Computed values

restructured form of amorphous SiO2 with F, one impact of a neutral 5 eV O atom, polar angle 0°, aim 0.1 Å from highest Si, trajectory clearing F at 0.8 Å above the top by 0.89 Å and Si at 0.4 Å below the top by 0.10 Å, T_slab = 0 K, at F_max on the projectile | DFT (r2SCAN) (remark: not checked against measurements; one trajectory, not a mean; a learned potential made the glass) | potential energy (relative to the slab at rest and the projectile far away): 1.76 eV